According to DFT-r2SCAN, the dilute limit of W doping in ZrTa2N (P4/nmm) has an enthalpy of solution of W of -0.14 eV, a dissolution energy of tungsten at saturation of 0.12 eV and a ΔV_rel(W) of -2.0 Å³.

According to DFT-r2SCAN, a dilute W solute in MnFe6Co5 (Cmmm) has an enthalpy of solution of W of 0.72 eV, a dissolution energy of tungsten at saturation of 0.72 eV and a ΔV_rel(W) of 3.7 Å³.